- C21H15NO3 [P-1]: HSE06 calculated least direct gap 2.75 eV, calculated band gap with spin-orbit coupling 2.75 eV
- monoclinic K₂TcBr₂Cl₄ [C2/m, monoclinic]: r2SCAN+rVV10 calculated least direct gap 2.06 eV
- tetragonal Cs₃PdH₇ [P4/mbm, tetragonal]: r²SCAN calculated least direct gap 2.50 eV
- monoclinic PuO₂(O₂)·4H₂O [C2/c, monoclinic]: HSE06 calculated least direct gap 2.87 eV
- monoclinic YAc₂MoO₆ [P2₁/c, monoclinic]: HSE06 calculated least direct gap 3.27 eV
- orthorhombic Sr₂PtO₄ [Pbam, orthorhombic]: HSE06 calculated least direct gap 2.72 eV, calculated band gap with spin-orbit coupling 2.54 eV, calculated least direct gap with spin-orbit coupling 2.81 eV
- TlIn2TiI6 [P1]: HSE06 calculated least direct gap 1.89 eV, calculated band gap with spin-orbit coupling 1.77 eV
- monoclinic C₆H₈KN₅O₂ [C2/c, monoclinic]: HSE06 calculated least direct gap 4.76 eV, calculated band gap with spin-orbit coupling 4.75 eV